Calculated properties

revPBE predicts that orthorhombic GeO$_6$Si$_2$ in C222 (remark: doubtful: it includes the strain energy of another functional's geometry) has an E$_{form}$ of -2.1 eV per atom.
DFT-LDA predicts that cubic HfLaO$_6$Sr$_2$ in Fm-3m has an E$_{form}$ of -3.2 eV per atom.
RPBE predicts that trigonal ordered In$_{0.75}$Al$_{0.25}$Sb in P3m1 has an E$_{form}$ of -0.2 eV per atom.
MACE-MPA-0+D3(BJ) (machine-learned potential) predicts that tetragonal NbO$_8$Sc$_2$Ta in I-4 has an E$_{form}$ of -3.3 eV per atom.
LAK gives monoclinic ordered Sn$_{0.5}$Ge$_{0.5}$O$_2$ in P2$_1$/c (remark: doubtful: it includes the strain energy of another functional's geometry) an E$_{form}$ of -1.9 eV per atom.
DFT (PBEsol) predicts that orthorhombic AgCa$_2$Sn in Amm2 has an E$_{form}$ of -0.5 eV per atom.
PET-OMat-S (machine-learned potential) predicts that monoclinic Ge$_2$Hg$_3$K$_2$S$_8$ in C2 has an E$_{form}$ of -0.5 eV per atom.
optB86b-vdW gives a two-dimensional crystal of CaSe$_2$SnTe (remark: doubtful: it includes the strain energy of another functional's geometry) an E$_{form}$ of -0.6 eV per atom.
DFT (PBE) gives cubic B$_4$NP$_3$ in P-43m an E$_{form}$ of -0.3 eV per atom.
AM05 predicts that tetragonal scandium thiophosphate (ScPS$_4$) in I-4 has an E$_{form}$ of -0.7 eV per atom.
MACE-MPA-0 (machine-learned potential) predicts that LaBiScAlO6 in P42/m has an E$_{form}$ of -2.9 eV per atom.
DFT (PBEsol) predicts that monoclinic ordered AlP$_{0.375}$As$_{0.625}$ in Pm has an E$_{form}$ of -0.5 eV per atom.
r2SCAN+D3(BJ) gives SiZr3O8 in Pmm2 (remark: doubtful: it includes the strain energy of another functional's geometry) an E$_{form}$ of -3.3 eV per atom.
LAK predicts that a sheet of GeBiSbTe4 (remark: doubtful: it includes the strain energy of another functional's geometry) has an E$_{form}$ of 0.0 eV per atom.
SevenNet-l3i5 (machine-learned potential) predicts that hexagonal AlAu$_2$ in P6$_3$/mmc has an E$_{form}$ of -0.3 eV per atom. Measurements on AlAu2 (phase not stated) find a formation enthalpy of -25 kcal/mol (298 K).
DFT (PBEsol) predicts that monoclinic MoNa$_2$O$_4$V in C2/m (remark: doubtful) has an E$_{form}$ of -1.9 eV per atom.